Calculated properties

- hydroxylated α-cristobalite SiO₂(101) (single silanols, 4.9 OH/nm²), band of the bend of OH bonded to Ru (mixed with the torsion of OH bonded to Si; one mode per cell) at the reacting site after the step O-Ru(C5H5)(CO)2* + H2O → O-Ru(OH)(CO)2* + CpH (earlier: RuCpEt(CO)2 binds at O-H and loses Et as C2H6), 1.6 nm² cell: GGA-PBEsol (remark: such values missed their lab check in r2SCAN+rVV10; the product may have lower forms) wave number (harmonic) 819 cm-1